First-principles data

With r²SCAN+rVV10 with HSE06 band edges, we obtain for monolayer BiBrTe stacked on monolayer PtSe2 (remark: this method failed a lab check: barrier for holes) a hole barrier from the lower sheet into the upper of 0.144 eV.
Calculations on hexagonal MoS2(0001) covered by CrSb(10-10) with r²SCAN+rVV10 (remark: this method failed a lab check: work of separation) yield a work of separation of 0.341 J/m².
Calculations on LaOF(001) covered by ilmenite-type CaSnO3(0001), fit 2 with r²SCAN+rVV10 with HSE06 band edges yield a valence offset (film less substrate) of -0.758 eV and a conduction offset (film less substrate) of -2.35 eV.
Calculations on monolayer MoTe2 on Pt(100) with r²SCAN+rVV10 yield a unrelaxed work of separation of 1.69 J/m², a spacing of 2.38 Å, a work function of the contact of 5.81 eV and a change of vacuum level on adding the sheet of -1.39 eV.